DFT results

With hybrid DFT (HSE06), we obtain for Sr12GdBi10Cu12ScS36 (Pm) a theoretical band gap of 2.04 eV.
Calculations on Pt2CuGa (P4/mmm) with DFT (r2SCAN) yield a crystal density of 15.57 g/cc, a ΔE vs. competing phases of 6 meV/atom, a cohesive energy E_c of 5.02 eV/atom and a DOS at the Fermi level of 0.19 per eV per atom.